Q: What does HSE06 give for In_P near the Al2O3/InP(001) interface with In termination of the InP (1.1 Å into the InP from interface 2, the lower cation-terminated (001) face of InP against Al2O3, at a site bonded to 4 In) (remark: one site in one model; includes a wider rearrangement of the stack; this method missed its lab check)?
A: The transition level above valence band of InP (+4/+2) is 0.11 eV, the transition level below conduction band of InP (+4/+2) is 1.21 eV, the transition level above valence band of amorphous Al2O3 (+4/+2) is 1.41 eV, the transition level below conduction band of amorphous Al2O3 (+4/+2) is 4.03 eV, the transition level above valence band of InP (+2/0) is 0.92 eV and the transition level below conduction band of InP (+2/0) is 0.40 eV.